TASK run on missing gallium atom near the interface of amorphous HfO₂ grown on amorphous InGaZnO₄, 1.0 Å into the amorphous InGaZnO4 from interface 1 (remark: one site in one model; shallow levels aren't counted; the defect moves or rebonds away from this site; includes a wider rearrangement of the stack; a broken-symmetry spin state) finished: stable charge with the Fermi level at the VBM of amorphous InGaZnO4 = 4 e, stable charge with the Fermi level at the CBM of amorphous InGaZnO4 = -3 e
r2SCAN run on Si, Cr-B pair (Crᵢ–B_{Si}), charge 0, C3v symmetry, local vibrational mode: the only one found about its light atoms (remark: further local modes may be missing) finished: isotope shift of the harmonic wavenumber (¹⁰B in place of ¹¹B at the defect's B) = 29.0 cm-1, isotope shift of the harmonic wavenumber (³⁰Si in place of ²⁸Si at a Si 2.07 Å from the defect's B) = -2.3 cm-1